A C-on-O substitution in yavapaiite-type BaGe(PO4)2 (8j site at (0.02, 0.25, 0.32)) was studied in r²SCAN with HSE06 band edges (remark: further charges may be stable), where its transition level above valence band (+2/0) equals 2.71 eV, its transition level below conduction band (+2/0) equals 3.83 eV, its transition level above valence band (0/-1) equals 3.59 eV, its transition level below conduction band (0/-1) equals 2.95 eV, its transition level above valence band (-1/-2) equals 5.21 eV and its transition level below conduction band (-1/-2) equals 1.32 eV.

A vacant O site in CaGeO3 (space group I41/a, tetragonal) (16f (0.07, 0.33, 0.03)) was studied in HSE06 hybrid DFT (remark: further charges may be stable), where its transition level above valence band (+2/0) equals 2.86 eV and its transition level below conduction band (+2/0) equals 1.71 eV.

Within r2SCAN meta-GGA, a B-on-C substitution next to a Be-on-Si substitution in 4H-SiC (space group P63mc, hexagonal) (remark: B_C–Be_Si(+3) can rearrange into a lower defect; B_C–Be_Si(+2) can rearrange into a lower defect; B_C–Be_Si(+2) has rearranged away from the named sites; B_C–Be_Si can rearrange into a lower defect) is found to have a transition level above valence band (+3/+2) of -0.17 eV.

Within HSE06 hybrid DFT, a H interstitial defect in β-ZrNBr is found to have a transition level above valence band (+1/-1) of 1.86 eV and a transition level below conduction band (+1/-1) of 0.50 eV.

An O interstitial in BaGa4O7 (space group Pmn21, orthorhombic) was studied in DD-RSH-CAM, where its transition level above valence band (+1/0) equals 3.41 eV, its transition level below conduction band (+1/0) equals 3.08 eV, its transition level above valence band (0/-2) equals 3.92 eV and its transition level below conduction band (0/-2) equals 2.57 eV.

Within r²SCAN with HSE06 band edges, a vacant Cu site in Ca2CuZn2P3 (space group P63/mmc, hexagonal) is found to have a transition level above valence band (0/-1) of 0.05 eV and a transition level below conduction band (0/-1) of 0.83 eV.

Within r²SCAN with HSE06 band edges, a Ca interstitial in CaCuP (space group P63/mmc, hexagonal) (remark: further charges may be stable) is found to have a transition level above valence band (+2/+1) of 0.28 eV, a transition level below conduction band (+2/+1) of 0.14 eV, a transition level above valence band (+1/0) of 0.38 eV and a transition level below conduction band (+1/0) of 0.03 eV.

Te on Sb's site in Zr2Pt2GaSb (space group I-42d) was studied in r²SCAN with HSE06 band edges, where its transition level above valence band (+1/0) equals 1.37 eV and its transition level below conduction band (+1/0) equals 0.03 eV.

Within PBE0, a Mg-on-In substitution next to a Zn-on-In substitution in bixbyite In2O3 (space group Ia-3, cubic) is found to have a transition level above valence band (0/-2) of 2.11 eV.

A Mg-on-Al substitution in AlSnSbO6 (space group P-31c, trigonal) was studied in r²SCAN with HSE06 band edges (remark: further charges may be stable), where its transition level above valence band (0/-1) equals 1.27 eV and its transition level below conduction band (0/-1) equals 2.29 eV.

A F-on-S substitution in BiIn2GaS6 (space group P21/m, monoclinic) (site multiplicity 2, Wyckoff letter e, coordinates 0.46 0.25 0.73) was studied in HSE06 hybrid DFT, where its transition level above valence band (+1/-1) equals 2.59 eV and its transition level below conduction band (+1/-1) equals 0.13 eV.

Within DD-RSH-CAM, a vacant Te site in Ga2Te3 (space group Cc, monoclinic) (Wyckoff position 4a (0.13, 0.42, 0.36)) (remark: further charges may be stable) is found to have a transition level above valence band (0/-2) of 1.10 eV and a transition level below conduction band (0/-2) of 0.39 eV.

A vacant Si site in Cu2ZnSiTe2S2 (space group C2, monoclinic) was studied in HSE06 hybrid DFT, where its transition level above valence band (-3/-4) equals 1.78 eV and its transition level below conduction band (-3/-4) equals 0.00 eV.

An Ag interstitial in chalcopyrite AgInSe2 was studied in r²SCAN+rVV10 with HSE06 band edges, where its transition level above valence band (+1/0) equals 0.92 eV and its transition level below conduction band (+1/0) equals 0.01 eV.

Within DD-RSH-CAM, a Si-on-Ga substitution in InGa3N4 (space group P3m1, trigonal) (Wyckoff position 1b at (1/3, 2/3, 0.74)) is found to have a transition level above valence band (+1/0) of 2.07 eV and a transition level below conduction band (+1/0) of 0.02 eV.

Within HSE06 hybrid DFT, a C-on-O substitution in ZnSO4 (space group Pnma, orthorhombic) (Wyckoff position 8d at (0.12, 0.07, 0.33)) (remark: By its imaginary polar vibration the perfect crystal would distort at 0 K, and these numbers are for the undistorted form) is found to have a transition level above valence band (+2/+1) of 2.92 eV, a transition level below conduction band (+2/+1) of 3.31 eV, a transition level above valence band (+1/0) of 3.12 eV, a transition level below conduction band (+1/0) of 3.11 eV, a transition level above valence band (0/-2) of 3.86 eV and a transition level below conduction band (0/-2) of 2.37 eV.

Within HSE06 hybrid DFT, a H interstitial defect in Sr2InTaO6 (space group C2/m, monoclinic) (remark: further charges may be stable) is found to have a transition level above valence band (+1/-1) of 4.22 eV and a transition level below conduction band (+1/-1) of 1.50 eV.

Within r²SCAN with HSE06 band edges, Pb on Bi's site in CaBi2O4 (space group C2/c) (site 8f at 0.08 0.26 0.99) is found to have a transition level above valence band (0/-1) of 1.00 eV and a transition level below conduction band (0/-1) of 2.67 eV.

A Si interstitial in Ga2SiSe (space group I-42d, tetragonal) was studied in r²SCAN with HSE06 band edges, where its transition level above valence band (-1/-2) equals 1.26 eV and its transition level below conduction band (-1/-2) equals 0.49 eV.

A N-on-O substitution in AgCu3O2 (space group R-3m, rhombohedral) was studied in HSE06 hybrid DFT (remark: further charges may be stable), where its transition level above valence band (0/-1) equals 0.64 eV and its transition level below conduction band (0/-1) equals 1.31 eV.

Within HSE06 hybrid DFT, a Si-on-B substitution in YBO2Se (space group Cmc21, orthorhombic) is found to have a transition level above valence band (+1/0) of 1.63 eV, a transition level below conduction band (+1/0) of 1.65 eV, a transition level above valence band (0/-1) of 1.64 eV and a transition level below conduction band (0/-1) of 1.64 eV.

A Te interstitial in LaBi3Te6 (space group P21/m, monoclinic) was studied in HSE06 hybrid DFT, where its transition level above valence band (+2/0) equals 0.33 eV and its transition level below conduction band (+2/0) equals 0.80 eV.

A N-on-Te substitution in AgCuInGaTe4 (space group I-4, tetragonal) was studied in HSE06 hybrid DFT, where its transition level above valence band (0/-1) equals 0.03 eV and its transition level below conduction band (0/-1) equals 1.08 eV.

Sn on Ga's site next to a vacancy of Ga in InGaZnO4 (space group P2/m) (an ordered alloy) was studied in HSE06 hybrid DFT (remark: the host may rearrange around Sn_Ga–v_Ga(+1)), where its transition level above valence band (+1/-2) equals 1.29 eV and its transition level below conduction band (+1/-2) equals 1.69 eV.